alpha-quartz SiO2 [P3221], interstitial Ir, charge -1 by DFT (r2SCAN) => Bader charge on a single O atom at 2.0 Å from the defect centre -1.39 e, Bader charge on a single O atom at 2.1 Å from the defect centre -1.57 e, 2-atom average of the Si net atomic charge (Bader) at 2.3 Å from the defect center 3.08 e, Bader charge on a single O atom at 2.9 Å from the defect centre -1.63 e, Bader charge on a single O atom at 3.0 Å from the defect centre -1.61 e, Bader charge on a single Si atom at 3.0 Å from the defect centre 3.22 e
monoclinic HfO2(001) after amination, with bridge-bonded NH2 at 3.8 nm⁻² and bridge-bonded OH at 3.8 nm⁻², surface O atom (bonded to 2 Hf, and to Mo of the adsorbate; 0.4 Å below the adsorbate-free surface's top heavy atom) beside the adsorbed product of the step N-H* + MoO2Cl2 → N-MoO2Cl* + HCl, surface coverage 0.95 nm⁻² by r2SCAN on r2SCAN+rVV10 geometries (remark: the surface is metastable, as it has a lower form; the product may have lower forms) => Q_Bader of O (ground state) -1.24 e, Bader charge of O with the core hole (hole charge included) -0.78 e